Compound  Theory  Remark  Result
Cu(111)/SrCaSi(100)  r2SCAN+rVV10  this method failed a lab check: work of separation  work of separation W$_{sep}$ 1.21 J/m^2
hexagonal BN(0001) covered by TaMoN(001)  r2SCAN+rVV10 with HSE06 band edges  this method failed a lab check: a barrier's change between two metals on one substrate  n-type barrier height 1.07 eV; p-type barrier height 4.45 eV
Pt(110)/InS(100)  r2SCAN+rVV10  -  shortest interfacial contact distance 2.30 Å; interfacial dipole -0.265 eV
MoO$_{3}$(100) on top of AuI(001)  r2SCAN+rVV10 with HSE06 band edges  -  VBM of MoO$_{3}$ relative to AuI -2.53 eV; CBM of MoO$_{3}$ relative to AuI -1.43 eV
Im-3m Ra(100) on Fm-3m Cu(100)  r2SCAN+rVV10  -  work of separation W$_{sep}$ 1.31 J/m^2; shortest interfacial contact distance 2.88 Å; contact potential difference (CPD) -2.23 eV
CuPN$_{2}$(101) on top of Si(100)  r2SCAN+rVV10 with HSE06 band edges  -  VBM of CuPN$_{2}$ relative to Si -0.783 eV; CBM of CuPN$_{2}$ relative to Si 1.39 eV
IrP$_{3}$(100)/CsPbCl$_{3}$(100)  r2SCAN+rVV10  -  work of separation W$_{sep}$ 0.324 J/m^2; shortest interfacial contact distance 2.97 Å; interfacial dipole 0.175 eV
Te(10$\bar{1}$0) covered by δ-NbN(100)  r2SCAN+rVV10 with HSE06 band edges  this method failed a lab check: a barrier's change between two metals on one substrate  n-type barrier height 0.416 eV; p-type barrier height -0.00473 eV
Sn(100)/HfTe$_{3}$(001)  r2SCAN+rVV10  -  work of separation W$_{sep}$ 0.566 J/m^2; shortest interfacial contact distance 3.21 Å; contact potential difference (CPD) -0.767 eV
HfTe$_{2}$(0001)/CaMg$_{2}$Bi$_{2}$(0001)  r2SCAN+rVV10  this method failed a lab check: work of separation  work of separation W$_{sep}$ 0.429 J/m^2
monoclinic HfZrO$_{4}$(001) [ferroelectric hafnia (100)]/Ar(100)  r2SCAN+rVV10  -  work of separation W$_{sep}$ 0.199 J/m^2; shortest interfacial contact distance 3.48 Å; interfacial dipole 0.460 eV
R3m NiS(11-20) on Fd-3m HfMo2(100)  r2SCAN+rVV10  -  work of separation W$_{sep}$ 4.34 J/m^2; shortest interfacial contact distance 2.29 Å; contact potential difference (CPD) 2.07 eV
NdS(100)/WSe$_{2}$(0001)  r2SCAN+rVV10  this method failed a lab check: work of separation  work of separation W$_{sep}$ 0.545 J/m^2
interface of β-Ga$_{2}$O$_{3}$ with β-In$_{0.5}$Al$_{1.5}$O$_{3}$, strained to β-Al$_{0.25}$Ga$_{1.75}$O$_{3}$ (001)  a dielectric-dependent hybrid with spin–orbit coupling  this method failed a lab check: barrier for holes  VBM of β-Ga2O3 relative to β-In0.5Al1.5O3 0.233 eV
HfMo$_{2}$(110)/orthorhombic BiVO$_{4}$(010)  r2SCAN+rVV10  this method failed a lab check: work of separation  work of separation W$_{sep}$ 2.90 J/m^2
BaBiO$_{3}$(10$\bar{1}$) on top of cubic GeTe(110)  r2SCAN+rVV10 with HSE06 band edges  -  VBM of BaBiO$_{3}$ relative to GeTe -0.646 eV; CBM of BaBiO$_{3}$ relative to GeTe -0.339 eV